Calculated properties

CrRbSe$_2$ in R$\bar{3}$m / r²SCAN+rVV10 / m(Cr) 3.00 μ_B / m(Se) -0.11 μ_B
RbBa2PuBr8 in Pmmm / r²SCAN+rVV10 / m(Pu) 4.88 μ_B
In$_2$CuSc$_6$ in P$\bar{6}$2m / DFT (r2SCAN) / m(In) -0.06 μ_B
Ta$_3$FeS$_6$ in P6$_3$22 / DFT (r2SCAN) / m(Fe) 3.20 μ_B / m(S) 0.04 μ_B
Pu$_2$MgCs$_2$S$_6$ in C2/m / r²SCAN+rVV10 / m(Pu) 4.01 μ_B
SnFeBa$_2$O$_6$ in Fm$\bar{3}$m / r²SCAN+U / m(Fe) 3.66 μ_B
Au$_2$Sr$_3$Ba$_2$ in C2/m / DFT (r2SCAN) / m(Ba) 0.04 μ_B
VIn$_2$LiCl$_5$ in Cmc2$_1$ / r²SCAN+U+rVV10 / m(V) 2.51 μ_B